Calculated properties

low-density a-InGaZnO4 (4.75 g/cm³) with interstitial Cl (EF − E_CBM = 0, Δμ = 0 with respect to ½Cl2) was studied in DD-PBE0 (remark: a learned potential made the glass; not checked against measurements), where its standard deviation over sites of the formation energy (charge -1) equals 0.41 eV.